Calculated properties

beta-Ga2O3 in C2/m, Fe on Ga's site next to Sn on Ga's site, in its lowest form at each charge | DD-r2SCAN (remark: the supercell may bias an open shell's anisotropy; not checked against measurements) | slope of the formation energy with tensile biaxial strain in the (001) plane (charge +1, Fermi level at the valence band top): -130 meV/% | slope of the formation energy with tensile strain under uniaxial stress along [100] (charge +1, Fermi level at the valence band top): -24 meV/%